Calculated properties

Q: What does MACE-MPA-0+D3(BJ) (machine-learned potential) give for MgSiPSb in Cc?
A: The cell volume per atom is 24.4 A^3/atom.

Q: What does vdW-DF2 give for ZnMg2O3 in P4/nmm (ε_[100] = +3%, uniaxial)?
A: The cell volume per atom is 10.3 A^3/atom.